Crystal & System & Functional & Remark & Result \\
\hline
bare W(110) surface & reaction HfCp(OMe)3 → C8H13HfO3* + H* (by C-H scission; HfCp(OMe)3 = (cyclopentadienyl)trimethoxohafnium) at a full inhibitor layer of aniline (bound by aniline → C6H6N* + ½ H2; 2.7 per nm²), less one molecule per cell,, surface cell area 1.48 nm² & rev-vdW-DF2//r2SCAN+rVV10 & not checked against measurements; from a constrained structure, not a true saddle & transition-state level, with the zero of energy at the separated reactants -0.84 eV; inhibitor-induced shift in transition-state energy (inhibited minus uninhibited surface, each at its best site) 1.83 eV \\
hydroxylated (0001) surface of hexagonal La₂O₃ with 10.0 OH groups per nm² & reaction Ru(tmm)(CO)3 → Ru(tmm)(CO)2* + CO (Ru(tmm)(CO)3 = tricarbonyl(trimethylenemethane)ruthenium) at a full inhibitor layer of aniline (bound by aniline + OH* → C6H6N* + H2O; 3.3 per nm²), 1.20 nm² slab cell, gas phase at 10 Pa & transition-state theory on rev-vdW-DF2//r2SCAN+rVV10 & not checked against measurements; from a constrained structure, not a true saddle; the slab has a lower form; the surface has many forms, and lower ones may exist; with estimated vibrations & log10 of the surface reaction rate constant relative to the adsorbed state, k in s⁻¹, T = 250 °C -25.1 \\
amorphous MoO₃ with 4.1 OH/nm² (model of the native oxide on Mo) & reaction O-H* + Ru(cymene)(chd) → O-Ru(chd)(cymene·H)* (Ru(cymene)(chd) = (1,3-cyclohexadiene)(p-cymene)ruthenium), 1.46 nm² slab cell, gas phase at 10 Pa & transition-state theory on HSE06-D3(BJ)//r2SCAN+rVV10 & r2SCAN+rVV10 missed its lab check on sticking probabilities; a lower path may exist; a spin crossing wasn't calculated; a structure isn't fully relaxed; its electronic state is in doubt; one patch of a glass that a learned potential made; with estimated vibrations & log10 of the surface reaction rate constant relative to the adsorbed state, k in s⁻¹, T = 250 °C -4.6 \\
bare Pt(111) surface & reaction MoCl5 → MoCl4* + Cl* at a full inhibitor layer of pyridine (bound by pyridine → C5H4N* + ½ H2; 4.2 per nm²), surface cell area 1.67 nm² & r2SCAN+rVV10 & - & Bader charge of the reacting Pt atom at the transition state 0.11 e; Bader charge of the reacting Mo atom at the transition state 1.68 e; Bader charge of the reacting Cl atom at the transition state -0.52 e \\
bare Ru(0001) surface & reaction Ru(tmm)(CO)3 → C7H5O3Ru* + H* (by C-H scission; Ru(tmm)(CO)3 = tricarbonyl(trimethylenemethane)ruthenium) at a full inhibitor layer of p-toluidine (bound by toluidine → C7H8N* + ½ H2; 1.9 per nm²), 1.57 nm² slab cell, gas phase at 10 Pa & transition-state theory on r2SCAN+rVV10 & not checked against measurements; no path to this product was searched; the inhibitors move aside, over an unknown barrier; with estimated vibrations & log₁₀ of the net reaction rate per surface site (s⁻¹) at 150 °C, side reactions ignored -9.1; log₁₀ of the net reaction rate per surface site (s⁻¹) at 250 °C, side reactions ignored -7.6; log₁₀ of the net reaction rate per surface site (s⁻¹) at 350 °C, side reactions ignored -6.6 \\
OH-terminated amorphous Al₂O₃ (7.2 OH nm⁻²) & reaction O-H* + MoCl5 → O-MoCl4* + HCl at a full inhibitor layer of phenylphosphonic acid (bound by PhPO3H2 + OH* → PC6H6O3* + H2O; 3.6 per nm²), 1.11 nm² slab cell, gas phase at 10 Pa & transition-state theory on HSE06-D3(BJ)//r2SCAN+rVV10 & not checked against measurements; a higher saddle may lie on the way; one patch of a glass that a learned potential made; the slab has a lower form; with estimated vibrations & log10 of the surface reaction rate constant relative to the adsorbed state, k in s⁻¹, T = 400 °C -18.2 \\
bare NiSi(010) surface, indexed in Pnma with b as the shortest axis & tetrakis(dimethylamido)hafnium adsorbed on a full inhibitor layer of butanethiol (bound by BuSH → C4H9S* + H*; 4.4 per nm²), surface cell area 1.13 nm² & r2SCAN+rVV10 & crowded by its periodic images; the slab has a lower form & minimum molecule–inhibitor H–H distance 2.18 Å; Hf height of the precursor above the pristine layer's top heavy atom 2.4 Å; net Bader charge of the adsorbed molecule 0.02 e \\
bare TiN(100) surface & reaction Mo(cht)(CO)3 → Mo(cht)(CO)2* + CO* (Mo(cht)(CO)3 = tricarbonyl(cycloheptatriene)molybdenum) at a full inhibitor layer of 3-hexyne (bound by hexyne → C6H9* + ½ H2; 2.8 per nm²), surface cell area 1.78 nm² & r2SCAN+rVV10 & not checked against measurements & energy of the adsorbed products relative to the separated reactants 0.84 eV \\
Cu2O(100) with 5.6 bridging OH per nm² (a model of copper's native oxide), carrying the product of O-H* + Ru(EtCp)(NC4H4) → O-Ru(EtCp)* + pyrrole & H2 adsorbed, surface cell area 1.43 nm² & optB88-vdW//r2SCAN+rVV10 & not checked against measurements; the precursor's own reaction is doubtful & adsorption energy for molecular (undissociated) adsorption, negative if favorable -0.13 eV \\
bare Cu(111) surface & reaction SiH2(NEt2)2 → C8H21N2Si* + H* (by C-H scission; SiH2(NEt2)2 = bis(diethylamino)silane) at a full inhibitor layer of butanethiol (bound by BuSH → C4H9S* + ½ H2; 6.1 per nm²), 1.48 nm² slab cell, gas phase at 10 Pa & transition-state theory on rev-vdW-DF2//r2SCAN+rVV10 & not checked against measurements; a surface atom is drawn up, over an unknown barrier; from a constrained structure, not a true saddle; with estimated vibrations & Arrhenius activation energy of the surface reaction starting from the adsorbed state at 250 °C 3.26 eV; log10 of the surface reaction rate constant relative to the adsorbed state, k in s⁻¹, T = 250 °C -19.2; log10 of the reactive uptake coefficient at 250 °C -35.0 \\
OH-terminated amorphous HfO₂ (6.7 OH nm⁻²) & H2O adsorbed on a full inhibitor layer of ethanethiol (bound by EtSH + OH* → C2H5S* + H2O; 3.3 per nm²), 1.19 nm² slab cell, gas phase at 10 Pa & transition-state theory on optB88-vdW//r2SCAN+rVV10 & r2SCAN+rVV10 missed its lab check on layers' densities and losses; one patch of a glass that a learned potential made; the reference surface relaxed to a lower form & log10 of the fractional coverage of physisorbed or chemisorbed intact molecules in equilibrium with the gas at 250 °C, not counting reactions -6.3 \\
Si0.5Ge0.5(100)-(2×1), with one H on each dimer atom & reaction Ge-H* + MoF6 → Ge-MoF5* + HF, 1.22 nm² cell & optB88-vdW//r2SCAN+rVV10 & r2SCAN+rVV10 missed its lab check on barriers; a higher saddle may lie on the way; an electron probably moves on adsorption; one random arrangement of the alloy; the path was followed in a higher electronic state & activation barrier from the adsorbed state 1.52 eV \\
bare Mo(110) surface & reaction MoF6 → MoF4* + F* + F* at a full inhibitor layer of butanethiol (bound by BuSH → C4H9S* + ½ H2; 5.9 per nm²), less one molecule per cell,, surface cell area 1.54 nm² & r2SCAN+rVV10 & not checked against measurements; the inhibitors move aside, over an unknown barrier & energy of the adsorbed products relative to the separated reactants -3.77 eV \\
amorphous SiO2 with 4.1 OH per nm² & reaction O-[C3H9Si]* + Ni(dmap)2 → O-Ni(dmap)* + [C3H9Si]dmap (Ni(dmap)2 = bis(1-dimethylamino-2-propoxo)nickel) at a full inhibitor layer of (dimethylamino)trimethylsilane (bound by SiMe3(NMe2) + H* → SiC3H9* + C2H7N; 2.8 per nm²), less one molecule per cell,, 1.45 nm² cell, gas at 10 Pa & transition-state theory on HSE06-D3(BJ)//r2SCAN+rVV10 & not checked against measurements; one patch of a glass that a learned potential made; the slab has a lower form; with estimated vibrations & log10 of the surface reaction rate constant relative to the adsorbed state, k in s⁻¹, T = 250 °C -18.5 \\
bare Ir(111) surface & reaction MoO2Cl2 → MoO2Cl* + Cl* at a full inhibitor layer of (dimethylamino)trimethylsilane (bound by SiMe3(NMe2) → SiC5H14N* + ½ H2; 1.9 per nm²), less one molecule per cell,, 1.59 nm² slab cell, gas phase at 10 Pa & transition-state theory on r2SCAN+rVV10 & not checked against measurements; the product can fall back, so it assumes a further step that takes 1 s; with estimated vibrations & log₁₀ of the net reaction rate per surface site (s⁻¹) at 250 °C, side reactions ignored 2.0; log₁₀ of the net reaction rate per surface site (s⁻¹) at 400 °C, side reactions ignored 1.6; log₁₀ of the net reaction rate per surface site (s⁻¹) at 550 °C, side reactions ignored 1.4 \\
4H-SiC(0001) with 1 ML of H (one atop each surface Si) & reaction Si-H* + Ru(PhEt)(Et-chd) → Si-Ru(Et-chd)(PhEt·H)* (Ru(PhEt)(Et-chd) = (1-ethyl-1,4-cyclohexadiene)(ethylbenzene)ruthenium), surface cell area 0.98 nm² & HSE06-D3(BJ)//r2SCAN+rVV10 & r2SCAN+rVV10 missed its lab check on barriers; a higher saddle may lie on the way; a lower path may exist; crowded by its periodic images; on the hexagonally stacked one of this polytype's two terraces & activation barrier from the adsorbed state 2.42 eV \\
Si(100)-(2×1), with one NH2 and one H on each dimer, and every NH2 on the same side of the row & reaction N-H* + Hf(MeCp)2Me(OMe) → N-Hf(MeCp)2(OMe)* + CH4 (Hf(MeCp)2Me(OMe) = methoxo(methyl)bis(methylcyclopentadienyl)hafnium), 1.18 nm² cell, gas at 10 Pa & transition-state theory on rev-vdW-DF2//r2SCAN+rVV10 & this method missed its lab check on sticking probabilities & log10 of the back-reaction rate constant in s⁻¹ at 250 °C -7.3; log10 of the reactive uptake coefficient at 250 °C -11.4 \\
disordered RuO₂/Ru(0001) with 3.8 OH nm⁻², a stand-in for ruthenium's native oxide & reaction [C4H12NSi]* + Ru(EtCp)2 → EtCp* + [C4H12NSi]Ru(EtCp)* (Ru(EtCp)2 = bis(ethylcyclopentadienyl)ruthenium) at a full inhibitor layer of bis(dimethylamino)dimethylsilane (bound by SiMe2(NMe2)2 + H* → SiC4H12N* + C2H7N; 1.9 per nm²), less one molecule per cell,, 1.57 nm² slab cell, gas phase at 10 Pa & transition-state theory on r2SCAN+rVV10 & not checked against measurements; a structure isn't fully relaxed; from a constrained structure, not a true saddle; its electronic state is in doubt; one patch of a glass that a learned potential made; with estimated vibrations & log10 of the pre-exponential factor for the reaction from the adsorbed state in s⁻¹ at 250 °C 13.5; log10 of the surface reaction rate constant relative to the adsorbed state, k in s⁻¹, T = 250 °C -34.8 \\
native oxide of tungsten, modeled as amorphous WO₃ with 4.1 OH per nm² & tetrakis(dimethylamido)hafnium adsorbed on a full inhibitor layer of 3-hexyne (bound by hexyne + H* → C6H11*; 2.7 per nm²), less one molecule per cell,, surface cell area 1.46 nm² & transition-state theory on optB88-vdW//r2SCAN+rVV10 & not checked against measurements; one patch of a glass that a learned potential made; with estimated vibrations & Arrhenius activation energy for molecular desorption (250 °C) 1.18 eV; 150 °C rate constant for desorption as the intact molecule, as log10(k/s⁻¹) 5.0; 250 °C rate constant for desorption as the intact molecule, as log10(k/s⁻¹) 7.7; 350 °C rate constant for desorption as the intact molecule, as log10(k/s⁻¹) 9.5 \\
bare Co(0001) surface & MoO2Cl2 adsorbed on a full inhibitor layer of trimethoxy(propyl)silane (bound by Si(nPr)(OMe)3 → SiC6H15O3* + ½ H2; 1.4 per nm²), less one molecule per cell,, surface cell area 1.47 nm² & r2SCAN+rVV10 & not checked against measurements & adsorption energy for molecular (undissociated) adsorption, negative if favorable -2.88 eV \\
wz-CoO(0001) with 5.7 bridging OH nm⁻², as a model of the native oxide on cobalt & reaction OH* + EtOH → OEt* + H2O (EtOH = ethanol), 1.40 nm² slab cell, gas phase at 10 Pa & transition-state theory on optB88-vdW//r2SCAN+rVV10 & r2SCAN+rVV10 missed its lab check on sticking probabilities; an upper limit; includes a rearrangement of the surface; no saddle was found; this method nearly closes the oxide's gap & log₁₀ of the net reaction rate per surface site (s⁻¹) at 150 °C, side reactions ignored 4.6; log₁₀ of the net reaction rate per surface site (s⁻¹) at 250 °C, side reactions ignored 4.5; log₁₀ of the net reaction rate per surface site (s⁻¹) at 350 °C, side reactions ignored 4.5; log₁₀ of the net reaction rate per surface site (s⁻¹) at 450 °C, side reactions ignored 4.4 \\
bare C54-TiSi2(001) & H2O adsorbed on a full inhibitor layer of pyridine (bound by pyridine → C5H4N* + H*; 3.8 per nm²), 1.57 nm² cell & r2SCAN+rVV10 & this method missed its lab check on layers' densities and losses; the slab has a lower form & adsorption energy for molecular (undissociated) adsorption, negative if favorable -0.44 eV \\
bare Ru(10-10) versus methylated amorphous SiO2 (a model of SiOCH), with 2.8 Si-CH3 and 1.4 OH per nm² & initial uptake of bis(ethylcyclopentadienyl)ruthenium with no inhibitor, precursor at 10 Pa & transition-state theory on rev-vdW-DF2//r2SCAN+rVV10 (no better than guessing on published processes) & this method missed its lab check on sticking probabilities; first steps on ideal surfaces, not a film's selectivity; one patch of a glass that a learned potential made; the limits are for a further step that takes 1 s or no time; the slab may have a lower form; this approach missed its lab check on selectivity; uptake on Ru(10-10) may be too high; uptake on SiOCH may be too high & lower limit of log10 of the uptake-rate ratio Ru(101̄0)/SiOCH at 150 °C 19.1; upper limit of the log10 uptake-rate ratio Ru(101̄0)/SiOCH at 150 °C 22.0 \\
hydroxylated (0001) face of hexagonal wurtzite ZnO with OH in bridging positions at 5.6 groups per nm² & reaction Ru(dmbd)(CO)3 → Ru(dmbd)(CO)2* + CO (Ru(dmbd)(CO)3 = tricarbonyl(2,3-dimethylbutadiene)ruthenium), 1.08 nm² slab cell, gas phase at 10 Pa & transition-state theory on optB88-vdW//r2SCAN+rVV10 & r2SCAN+rVV10 missed its lab check on sticking probabilities; a lower, reacted state exists; the polar slab has an unscreened field & Arrhenius activation energy of the surface reaction starting from the adsorbed state at 250 °C 1.23 eV; log10 of the surface reaction rate constant relative to the adsorbed state, k in s⁻¹, T = 250 °C 0.3; log10 of the back-reaction rate constant in s⁻¹ at 250 °C 8.4; log10 of the reactive uptake coefficient at 250 °C -10.3 \\
bare WC(0001), W-terminated & reaction Ru(tmm)(CO)3 → C7H5O3Ru* + H* (by C-H scission; Ru(tmm)(CO)3 = tricarbonyl(trimethylenemethane)ruthenium), surface cell area 0.88 nm² & rev-vdW-DF2//r2SCAN+rVV10 & not checked against measurements & energy of the adsorbed products relative to the separated reactants -6.31 eV \\
bare CoSi2(111), ending in a Si-Co-Si trilayer & tetrakis(dimethylamido)hafnium adsorbed on a full inhibitor layer of aniline (bound by aniline → C6H6N* + H*; 3.6 per nm²), less one molecule per cell,, 1.10 nm² cell, gas at 10 Pa & transition-state theory on r2SCAN+rVV10 & not checked against measurements; with estimated vibrations & log10 of the fractional coverage of physisorbed or chemisorbed intact molecules in equilibrium with the gas at 250 °C, not counting reactions -6.8 \\